We ran r²SCAN+rVV10 on t-phase HfO<sub>2</sub> (space group P42/nmc) with 6.25 cation% Ce (clamped to the polar phase's (111) plane at -1% biaxial strain, in its own lowest orientation, one quasi-random Hf30Ce2O64 cell) (remark: this method missed its lab check; the tetragonal cell is distorted, and is tetragonal only on average) and found that its energy relative to the polar Pca21 film is 60.5 meV per formula unit.
We ran transition-state theory on optB88-vdW//r²SCAN+rVV10 on the reaction WF6 → WF5* + F* at a full inhibitor layer of aniline (bound by aniline → C6H6N* + ½ H2; 4.5 per nm²), less one molecule per cell, on clean TiN(100) surface (1.78 nm² cell, gas at 10 Pa) (remark: not checked against measurements; from a constrained structure, not a true saddle; the rate leaves out the wait in a deeper state, so may be far too fast; the top may be a constrained point on the way into the layer; with estimated vibrations) and found that its log10 of the reverse rate constant in s⁻¹ (400 °C) is -7.5 and its log10 of the reaction probability per collision (400 °C) is -0.5.
We ran ωB97M-V//ωB97X-D3(BJ) on the gas-phase dissociation Se(NH2)(OiPr) → Se(OiPr) + NH2 (remark: not checked against measurements) and found that its bond dissociation energy at 0 K is 2.55 eV.
When the gas-phase reaction Se(NEtMe)2 + H2O → Se(NEtMe)(OH) + HNEtMe is calculated with transition-state theory on PBE0-D3(BJ) (remark: not checked against measurements; the barrier from the reactants' complex may be much higher), the log10 of the rate per molecule in s⁻¹ under 100 Pa of the co-reactant (200 °C) is -10.5, the log10 of the rate per molecule in s⁻¹ under 100 Pa of the co-reactant (300 °C) is -8.3 and the log10 of the rate per molecule in s⁻¹ under 100 Pa of the co-reactant (400 °C) is -6.8.
When SiCl<sub>3</sub>N(CH<sub>3</sub>)<sub>2</sub> on the Si-terminated (111) surface of CoSi<sub>2</sub> is calculated with rev-vdW-DF2, the C-N bond length within the adsorbate is 1.47 Å, the N-Si bond length within the adsorbate is 1.73 Å and the longest Si-Cl bond length within the adsorbate is 2.06 Å.
When wurtzite AlN in which Be replaces 4.17% of the cations and O replaces 4.17% of the anions (stress-free, one quasi-random Al46Be2N46O2 cell, single domain) is calculated with LDA (remark: the same calculation in r2SCAN+rVV10 missed its lab check), the piezoelectric constant d33 is 6.1 pm/V, the piezoelectric constant d31 is -2.4 pm/V, the piezoelectric constant d15 is -2.8 pm/V and the piezoelectric constant d33,f of a clamped film (along c) is 4.61 pm/V.
We ran transition-state theory on rev-vdW-DF2//r²SCAN+rVV10 on the reaction TiCl4 → TiCl3* + Cl* at a full inhibitor layer of acetylacetone (enol) (bound by Hacac → C5H7O2* + ½ H2; 2.5 per nm²), less one molecule per cell, on bare Ru(0001) slab (1.57 nm² cell, gas at 10 Pa) (remark: not checked against measurements; from a constrained structure, not a true saddle; other bonds change too; with estimated vibrations) and found that its log10 of the net rate per site in s⁻¹, ignoring competing reactions (150 °C) is 4.3, its log10 of the net rate per site in s⁻¹, ignoring competing reactions (250 °C) is 3.8 and its log10 of the net rate per site in s⁻¹, ignoring competing reactions (350 °C) is 1.4.
When the gas-phase ion-pair formation e⁻ + GeH(vinyl) → Ge(vinyl)⁺ + H⁻ + e⁻ is calculated with CCSD(T)//ωB97X-D3(BJ) (remark: not checked against measurements), the thermochemical threshold energy at 0 K is 9.10 eV.
We ran LAK on r²SCAN geometries on an O atom (bonded to 2 In and 1 Ga at 1.84 to 2.16 Å) in low-density amorphous structure of InGaZnO<sub>4</sub> at 5.53 grams per cubic centimetre (defect-free, quenched sample 4) (remark: such values missed their lab check; a learned potential made the glass) and found that its quadrupole coupling C_Q of ¹⁷O is 4.20 MHz.
When interstitial Cl in TiSi2 (Fddd) (Cl takes a site of Si and pushes that atom out, under 1 bar each of HCl and H2, if no compound forms) is calculated with RPBE on rescaled r²SCAN geometries (remark: not checked against measurements), the log10 of the solubility in Cl atoms per host atom (100 °C) is -69.4, the log10 of the solubility in Cl atoms per host atom (400 °C) is -40.7 and the log10 of the solubility in Cl atoms per host atom (800 °C) is -27.3.
We ran B3LYP-D4/C-PCM with no outer waters on [OsO<sub>4</sub>(OH)<sub>2</sub>]2− in water (distorted octahedral, singlet) and found that its shortest bond length from Os to oxo is 1.749 Å, its longest bond length from Os to oxo is 1.776 Å and its bond length from Os to hydroxide is 2.130 Å.
We ran r²SCAN ΔSCF on a hydroxyl's O at interstitial H (charge -1; with two electrons trapped on metals) in a-In–Ga–Zn–O with cation ratio In:Ga:Zn = 3:1:2 (remark: a learned potential made the glass; most sites may ionize in a larger cell; some sites aren't minima in HSE06; some sites include a lasting rearrangement of the glass; most sites are probably less stable than at charge +1) and found that its scatter (1σ) of the core-level O 1s binding-energy shift (over 20 sites) is 0.50 eV.
We ran HISS on a S<sub>C</sub> center in 4H-SiC (P6<sub>3</sub>mc) (on the hexagonal site of C, net spin 0 μB at charge +2 and 1 μB at charge +1) (remark: from an extrapolated curve; such barriers missed their lab check, and real ones can be far lower) and found that its classical capture barrier from the configuration-coordinate curves (electron capture at charge +2) is 0.01 eV, its Marcus capture barrier (electron capture at charge +2) is 0.00 eV and its Marcus capture barrier (hole capture at charge +1) is 2.04 eV.
When MoO2Cl2 adsorbed on a full inhibitor layer of tris(dimethylamino)(methyl)silane (bound by SiMe(NMe2)3 + H* → SiC5H15N2* + C2H7N; 1.4 per nm²) on amorphous SiO2 with 4.1 OH per nm² (1.45 nm² cell) is calculated with r²SCAN+rVV10 (remark: one patch of a glass that a learned potential made; the slab has a lower form), the shortest distance from the molecule's Mo to the surface's O is 2.50 Å, the height of the precursor's Mo above the undisturbed layer's top heavy atom is -1.5 Å and the net Bader charge of the adsorbed molecule is -0.06 e.
When the etch reaction 1/2 In2O3(s) + 3 HCl(g) + DME(g) → InCl3(DME)(g) + 1.5 H2O(g) (DME = 1,2-dimethoxyethane) of In<sub>2</sub>O<sub>3</sub> bulk (Ia-3) is calculated with ωB97M-V//r²SCAN+rVV10 (remark: only r2SCAN+rVV10 has a lab check's verdict; the last uptake includes an O atom's return to its site), the overall reaction energy per atom removed is -1.46 eV.
When the gas-phase reaction InH2(NH2) → InH + NH3 is calculated with ωB97M(2)//PBE0-D3(BJ) (remark: not checked against measurements), the activation enthalpy at 298 K (one step) is 217.6 kJ/mol.
We ran r²SCAN on the (10-10)-oriented 180° wall in LiTaO<sub>3</sub> (R3c) (the X wall, at -3% biaxial strain across the polar axis) and found that its wall width 2ξ of a tanh profile is 1.8 Å.
When a free-standing (211) film of 5 cation layers cut from antipolar orthorhombic (Pbca) HfO2 (indexed on a 10.0 × 5.2 × 5.0 Å cell, at +3% biaxial strain, bare) is calculated with r²SCAN+rVV10 (remark: not checked against measurements), the effective coordination number in cation layer 1 (counted from the face with the higher vacuum level) is 5.3, the effective coordination number in cation layer 2 (counted from the face with the higher vacuum level) is 6.8, the effective coordination number in cation layer 3 (counted from the face with the higher vacuum level) is 6.8, the effective coordination number in cation layer 4 (counted from the face with the higher vacuum level) is 6.6 and the effective coordination number in cation layer 5 (counted from the face with the higher vacuum level) is 5.4.
When oxygen-doped wurtzite GaN (12.5% of the anion sites) with 4.17% compensating cation vacancies (stress-free, Ga46N42O6 cell, single domain) is calculated with r²SCAN (remark: not checked against measurements), the elastic constant C11 is 324 GPa, the elastic constant C12 is 121 GPa, the elastic constant C13 is 88 GPa, the elastic constant C33 is 361 GPa and the elastic constant C44 is 88 GPa.
When a La<sub>Ti</sub> center in tetragonal BaTiO<sub>3</sub> is calculated with r²SCAN (remark: the perfect host is probably unstable at 0 K), the Bader charge of the La atom (defect charge -1) is 2.03 e.
When Al (Fm-3m) (in tension along [111], other stresses relaxed) is calculated with GGA-PBEsol (remark: past the first instability in r2SCAN), the true tensile stress (at 32.5% tensile strain) is 11.8 GPa, the true tensile stress (at 35% tensile strain) is 11.7 GPa and the true tensile stress (at 37.5% tensile strain) is 11.6 GPa.
We ran r²SCAN-D4//ωB97X-D3(BJ) on the gas-phase dissociative electron attachment e⁻ + HCHO → CH2⁻ + O (remark: not checked against measurements) and found that its thermochemical threshold energy at 0 K is 6.86 eV.
When the gas-phase reaction NH3 + cyclo[OSiH2OSiH2OSiH2] → NH2SiH2OSiH2OSiH2OH (second reactant: a molecular model of a siloxane ring of three Si; surface modeled: silica) is calculated with ωB97X-D3(BJ), the H-N distance (reacting bond in the first reactant) is 1.01 Å, the H-N Mayer bond order (reacting bond in the first reactant) is 1.00, the Si-O distance (reacting bond in the second reactant) is 1.64 Å, the Si-O Mayer bond order (reacting bond in the second reactant) is 1.11 and the Hirshfeld charge on the Si at the reaction site in the second reactant is 0.51 e.
We ran r²SCAN molecular dynamics on the recoil ejection of SiCl from the surface of initially bare Si(100), with buckled dimers (p(2×2)), then modified (added HCl: 3.4 per nm²) (kick along the outward normal to the group SiCl as a whole, which has 3 Si-Si bonds to the surface and whose Si lies 1.95 Å below the highest atom, 1.18 nm² cell at 0 K) (remark: this method missed its lab check on differences between elements' cohesive energies; the threshold for a recoil of one of its atoms alone could be quite different) and found that its threshold recoil energy is 9.72 eV and its ratio of the threshold recoil energy to the frozen-atom removal energy is 1.55.
We ran LAK with a full core hole on r²SCAN geometries on an O atom (neighbours In at 2.16 Å (which has 6 O), In at 2.16 Å (6 O), In at 2.22 Å (5 O), In at 2.32 Å (4 O); 3.7 Å from the defect) at an O vacancy (charge 0; the missing O was bonded to 4 In; nearest metals In at 1.7 Å, In at 2.1 Å, In at 2.5 Å, In at 2.6 Å and Ga at 3.8 Å) in a-InGaO (In:Ga = 1:1) (1 eV broadening, energy scale calibrated to ZnO's measured peak) (remark: not checked against measurements; a learned potential made the glass; includes a lasting rearrangement of the glass) and found that its peak cross-section of the O K-edge absorption (1st of 3 peaks) is 1.07 Mb, its peak cross-section of the O K-edge absorption (2nd of 3 peaks) is 0.84 Mb and its peak cross-section of the O K-edge absorption (3rd of 3 peaks) is 0.49 Mb.
We ran r²SCAN ΔSCF on r²SCAN+rVV10 geometries on a Zr atom (bonded to 4 Cl, and to Ni of the surface) of intact adsorbed ZrCl4 on clean NiAl(110) surface (coverage 1.08 per nm²) (remark: not checked against measurements; less sure for a transition metal in a compound) and found that its core-level Zr 3d5/2 binding-energy shift (relative to Zr bonded to 4 Cl in gaseous ZrCl4, after adding the adsorbate-free surface's work function) is -3.89 eV, its initial-state part of the Zr 3d5/2 shift (relative to Zr bonded to 4 Cl in gaseous ZrCl4, after adding the adsorbate-free surface's work function) is -0.67 eV and its final-state (screening) part of the Zr 3d5/2 shift (relative to Zr bonded to 4 Cl in gaseous ZrCl4, after adding the adsorbate-free surface's work function) is -3.22 eV.
When an ordered monolayer of the phosphonic acid C12H27O3P (R-PO(OH)2 → RPO3* + H2, R = dodecyl) on unmodified copper (111) (4.55 molecules per nm², 1 per cell) is calculated with BEEF-vdW on rev-vdW-DF2 geometries (remark: not checked against measurements), the reaction energy per molecule (from the uncoated surface and the gas, negative if favourable) is -0.96 eV and the work function of the uncoated surface is 4.98 eV.
When polar orthorhombic (Pca21) HfO2 with Al on 3.12% of the cation sites and F on 1.56% of the anion sites (stress-free, one quasi-random Hf31AlO63F cell, uniform polarization reversal through the tetragonal structure) is calculated with LDA (remark: the same calculation in r2SCAN+rVV10 missed its lab check; the tetragonal structure is distorted; real films switch at far lower fields), the intrinsic coercive field from the path's steepest slope (forward) is 21.1 MV/cm and the intrinsic coercive field from the path's steepest slope (backward) is 20.6 MV/cm.
We ran GGA-PBEsol on HfO<sub>2</sub> with the monoclinic P21/c structure and 6.25% cationic substitution by Si (clamped to the polar phase's (111) plane at -3% biaxial strain, in its own lowest orientation, one quasi-random Hf30Si2O64 cell) (remark: not checked against measurements; the monoclinic phase is strongly distorted) and found that its shortest edge of the pseudocubic cell is 4.982 Å, its middle edge of the pseudocubic cell is 5.111 Å and its longest edge of the pseudocubic cell is 5.324 Å.
We ran transition-state theory on optB88-vdW//r²SCAN+rVV10 on (cyclopentadienyl)tris(dimethylamido)hafnium adsorbed on a full inhibitor layer of pyrrole (bound by pyrrole → C4H4N* + ½ H2; 4.7 per nm²) on bare W(110) slab (1.48 nm² cell) (remark: not checked against measurements; with estimated vibrations) and found that its Arrhenius activation energy of molecular desorption (250 °C) is 1.15 eV, its log10 of the rate constant of molecular desorption in s⁻¹ (150 °C) is 5.4, its log10 of the rate constant of molecular desorption in s⁻¹ (250 °C) is 8.0 and its log10 of the rate constant of molecular desorption in s⁻¹ (350 °C) is 9.8.
When a V<sub>Ge</sub>-F<sub>O</sub> pair in tetragonal GeO<sub>2</sub> (charge -2, spin 1/2, about Cs symmetry, nucleus: O with 3 Ge at 1.87 to 1.92 Å, 2.65 Å from the atom with the most spin, mean of 2 alike) is calculated with HSE, the principal ¹⁷O hyperfine value (smallest in size) is -0.15 MHz, the principal ¹⁷O hyperfine value (middle in size) is -0.42 MHz, the principal ¹⁷O hyperfine value (largest in size) is -11.3 MHz and the core-polarization part of the isotropic ¹⁷O hyperfine coupling is 2.63 MHz.
We ran r²SCAN+rVV10 on perovskite CaTiO<sub>3</sub>:Ta,N (1 Ta_Ti + 1 N_O per 8 f.u.) (lowest arrangement found, stress-free, space group P1, pseudocubic axes a ≤ b ≤ c) (remark: not checked against measurements; functionals disagree on how polar it is; includes local shifts around the defects) and found that its mean polar displacement of Ti along a is 0.027 Å, its mean polar displacement of Ti along b is 0.018 Å and its mean polar displacement of Ti along c is 0.049 Å.